the gas-phase dissociative electron attachment e⁻ + SiCl2(OtBu) → SiCl(OtBu) + Cl⁻ was studied in r2SCAN-D4//ωB97X-D3(BJ) (remark: not checked against measurements), where its thermodynamic threshold energy at 0 K equals -0.51 eV. B on Si's site in alpha-quartz SiO2 [P3221] (charge -1, C2 symmetry) was studied in RPBE at r2SCAN's lattice, where its ⟨d(B–O)⟩ over 4 O neighbors of the defect B equals 1.485 Å. Within LAK on r2SCAN geometries, a Zn atom (bonded to 4 O at 1.94 to 2.12 Å) in a-In–Ga–Zn–O with cation ratio In:Ga:Zn = 3:1:2 (quenched, defect-free, sample ID 4) (remark: such values missed their lab check; a learned potential made the glass) is found to have a zinc-67 quadrupolar coupling C_Q of 18.4 MHz. Within RPBE on rescaled r2SCAN geometries (VASP), lithium replacing ruthenium at the intrinsic stacking fault on the (111) plane in ruthenium [Fm-3m] (relative to the bulk site) (remark: not checked against measurements) is found to have a site energy ΔE in a hexagonal (ABA) stacking environment, 1.1 Å from the central plane of the planar defect of 0.176 eV, an E_seg (cubic stacking, 3.2 Å from the fault midplane) of 0.002 eV and an E_seg (cubic stacking, 5.4 Å from the fault midplane) of -0.095 eV. the chromium–nickel neutral-atom pair in isolation (energies in the center-of-mass system, collision at zero impact parameter, lowest state found) was studied in scalar-relativistic LDA (remark: not checked against measurements), where its turning-point distance for a collision energy of 1000 eV equals 0.515 Å and its turning-point distance for a collision energy of 3000 eV equals 0.359 Å. Cleavage through a sheet of N on Si sites in the (111) plane of Si [Fd-3m] (1.95 N per nm² or 1 per 4 primitive cells of the plane, neutral cell, cut between atomic planes 2.36 Å apart) was studied in DFT (r2SCAN), where its cleavage stress σ at an opening of 0.25 Å (unrelaxed) equals 20.1 GPa, its cleavage stress σ at an opening of 0.45 Å (unrelaxed) equals 23.9 GPa, its cleavage stress σ at an opening of 0.49 Å (unrelaxed) equals 24.0 GPa, its cleavage stress σ at an opening of 0.65 Å (unrelaxed) equals 22.8 GPa, its cleavage stress σ at an opening of 0.9 Å (unrelaxed) equals 18.4 GPa and its cleavage stress σ at an opening of 1.4 Å (unrelaxed) equals 11.6 GPa. Within r2SCAN with HSE06 band edges, Bi on Ga's site in beta-Ga2O3 [C2/m] (on the 4i site with 6 O neighbours at a mean 2.00 Å, in the growth that favours it most, with chemical potentials relative to the elements of -1.72 eV for Bi and -3.57 eV for Ga) (remark: not checked against measurements) is found to have a formation energy in the +2 charge state with the Fermi level at the valence band maximum of -2.02 eV, a formation energy in the +1 charge state with the Fermi level at the valence band maximum of -0.20 eV, a formation energy in the 0 charge state with the Fermi level at the valence band maximum of 1.91 eV and a defect formation energy at mid-gap of 1.89 eV. Within RPBE, isolated Mo_ad on pseudomorphic Mo_2ML/Ta(110) (remark: not checked against measurements; the added element's arrangement is assumed) is found to have a lowest hopping diffusion barrier of 0.579 eV. MgZn2-type BaMg2 (r²SCAN geometry) was studied in HSE06 + Boltzmann transport with a constant mean free path (remark: the same calculation in r2SCAN missed its lab check; so anisotropic that a polycrystal's value can lie far from the mean), where its Hall carrier density at 295 K from the absolute value of the average Hall coefficient equals 0.912 ×10²² cm⁻³ and its Hall mobility μ_H at 295 K per nanometer of mean free path equals 2.91 cm²/Vs. Within r2SCAN-D4//ωB97X-D3(BJ), gas-phase HfH3Cl fragmenting into HfH2Cl and atomic hydrogen (remark: not checked against measurements) is found to have a bond dissociation energy at 0 K of 3.25 eV. Within harmonic transition-state theory on RPBE//rev-vdW-DF2, the dissociation of adsorbed OH into adsorbed H and O on Co/Si-terminated CoSi(100) is found to have a log10(k_f/s⁻¹) at 200 °C of 1.9, a log10(k_f/s⁻¹) at 300 °C of 3.8, a log10(k_f/s⁻¹) at 400 °C of 5.2 and a log10 of the reverse rate coefficient in s⁻¹ per surface site at 300 °C, for unit coverages of the reacting species of 6.5. The reaction RuCpEt(CO)2 → Ru(C5H5)Et(CO)* + CO (RuCpEt(CO)2 = dicarbonyl(cyclopentadienyl)(ethyl)ruthenium) on OH-terminated a-WO3 (4.1 OH/nm²) as a model for tungsten native oxide (A = 1.46 nm², P = 10 Pa) was studied in transition-state theory on optB88-vdW//r2SCAN+rVV10 (remark: r2SCAN+rVV10 missed its lab check on sticking probabilities; may be too low, as electrons probably enter the slab's coarsely sampled conduction band; one patch of a glass that a learned potential made; with estimated vibrations), where its decadic logarithm of the rate coefficient in s⁻¹ for reaction out of the adsorbed state at 250 °C equals -4.5. gas-phase C2HF5 fragmenting into CF3CHF and atomic fluorine (parent molecule: pentafluoroethane) was studied in CCSD(T)//ωB97X-D3(BJ) (remark: not checked against measurements), where its bond dissociation energy at 0 K equals 5.04 eV. Within DFT (r2SCAN), niobium nitride [Fm-3m] (under [100] uniaxial tensile stress) (remark: in r2SCAN the structure is unstable, or nearly so, even before it's strained) is found to have a σ_true (tension, ε = 1%) of 6.02 GPa, a σ_true (tension, ε = 2.5%) of 13.4 GPa, a σ_true (tension, ε = 5%) of 22.1 GPa, a σ_true (tension, ε = 7.5%) of 26.8 GPa, a σ_true (tension, ε = 10%) of 29.6 GPa and a σ_true (tension, ε = 12.5%) of 30.3 GPa. Within RPBE//rev-vdW-DF2, CH3OH adsorbed on Si-terminated hexagonal MoSi2(10-11) (remark: the same calculation in rev-vdW-DF2 missed its lab check) is found to have an E_ads (negative if bound) of -0.04 eV and a formation energy relative to CH4(g), H2O(g) and H2(g) of 1.25 eV. Within r2SCAN-D4//ωB97M-V, the gas-phase reaction BMe2Et → BHMe2 + C2H4 (remark: the same calculation in ωB97M-V missed its lab check; the saddle lies below the separated products) is found to have an enthalpy of activation at 298 K (one step) of 140.1 kJ mol⁻¹.